Computed values

- amorphous InGaZnO_x (In/Ga/Zn molar ratio 4/1/1), In atom (with a share of the trapped electrons; neighbours O at 2.13, 2.15 and 2.23 Å; nearest metal In at 2.89 Å; 2.62 Å from the defect) at interstitial H (charge -1; as a hydroxyl; nearest metals In at 2.6 Å, In at 2.7 Å, In at 2.7 Å, In at 2.7 Å and In at 2.7 Å): LAK ΔSCF on r²SCAN geometries (remark: not checked against measurements; a learned potential made the glass; the structure isn't a minimum in HSE06; it may ionize in a larger cell; metals trap two of the electrons, and in HSE06 such forms are almost never as stable as charge +1; without the cell's charged background, about 0.2 eV higher per unit of positive charge) In 3d BE shift vs. mean In BE of the defect-free film -0.03 eV
- amorphous indium-gallium oxide (1:1 In:Ga), In atom (with a share of the trapped electrons; neighbours O at 2.12 and 2.22 Å; nearest metal Ga at 3.09 Å; 2.48 Å from the defect) at an O vacancy holding one H (charge -1; as H on metal; the missing O was bonded to 2 In and 1 Ga; nearest metals Ga at 1.9 Å, In at 2.3 Å, In at 2.5 Å, In at 3.6 Å and Ga at 3.7 Å): LAK ΔSCF on r²SCAN geometries (remark: not checked against measurements; a learned potential made the glass; it may ionize in a larger cell; metals trap two of the electrons, and in HSE06 such forms are almost never as stable as charge +1; without the cell's charged background, about 0.2 eV higher per unit of positive charge) In 3d BE shift vs. mean In BE of the defect-free film -0.90 eV
- amorphous indium-zinc oxide (2:1 In:Zn), In atom (neighbours O at 2.06, 2.09, 2.09, 2.09 and 2.28 Å; nearest metal In at 3.25 Å; 2.26 Å from the defect) at an O vacancy (charge +2; the missing O was bonded to 3 In and 1 Zn; nearest metals In at 2.3 Å, In at 2.3 Å, In at 2.6 Å, Zn at 2.7 Å and In at 3.3 Å): HSE06 ΔSCF on r²SCAN geometries (remark: not checked against measurements; a learned potential made the glass; includes a lasting rearrangement of the glass; without the cell's charged background, about 0.2 eV higher per unit of positive charge) In 3d BE shift vs. mean In BE of the defect-free film 0.13 eV